Simulation summary

the reaction cyclo[CH2CH2CH2CH2CH2CH]* → cyclo[CH2CH2CH2CH2CHCH]* + H* on Si/Ti-terminated C54-TiSi2(131) (axes a < b < c)
functional: harmonic transition-state theory on r²SCAN+rVV10//rev-vdW-DF2
remark: the same calculation in rev-vdW-DF2 missed its lab check on barriers
lg(k_fwd/s⁻¹) at 200 °C: 5.3
lg(k_fwd/s⁻¹) at 300 °C: 6.8
lg(k_fwd/s⁻¹) at 400 °C: 7.9
300 °C reverse rate constant per site at unit coverages, log10(k/s⁻¹): 9.5

SiO2(101) (α-cristobalite, single SiOH: 4.9 nm⁻²), surface O atom (bonded to H and Si, and to La of the adsorbate; donating an H bond to O; 0.1 Å above the adsorbate-free surface's top heavy atom) beside intact adsorbed La(iPrCp)3, coverage 0.61 per nm²
functional: HSE06 ΔSCF on r²SCAN+rVV10 geometries
remark: its lab check passed, but had no case like this
O 1s binding energy (referenced to the vacuum level of the adsorbate-free surface, calibrated to one measured line): 538.64 eV
EB(O 1s) − EB(substrate O 1s): 0.69 eV